Calculated properties

VTaB2 (Amm2, no. 38) / r2SCAN / quadrupole coupling size (V) 1.89 MHz / highest NQR line (V) 0.372 MHz